Crystal & Space group & System & Theory & out-of-plane strain ε$_{⊥}$ for the (0001) orientation [%] \\
\hline
InGaPAs & R3m & +1% biaxial strain in the (0001) plane & PBE & -0.476 \\
Cd$_{5}$HgS$_{2}$Se$_{4}$ & P3m1 & +0.8% biaxial strain in the (0001) plane & PBE & -0.671 \\